{"formula": "gas-phase protolysis Rh(cod)Cp + CH3OH → Rh(CH3O)(cod) + CpH", "case": "cod: 1,5-cyclooctadiene", "xc": "ωB97X-D3(BJ)", "Δ‡S at 298 K and 1 bar (singlet PES, referenced to separated reactants) [J/(mol K)]": -174.7, "ΔZPE‡ (singlet, relative to separated reactants) [kJ mol⁻¹]": -7.0}